Simulation summary

the first transition state in the aqueous cleavage of the Ti-N bond of Ti(OOH)(OH)2-NHTi(OH)3 (a cluster model of titanium nitride in peroxide) by F⁻ (3 further explicit waters, etchant at 1 mol/L, a path on which the metal first binds the new group; at this point: Ti-F forms) was studied in ωB97M-V/SMD//B3LYP-D4, where its Ti-N Wiberg bond order (bond to the leaving group) equals 0.53 and its Wiberg bond index of the forming Ti–F bond equals 0.19.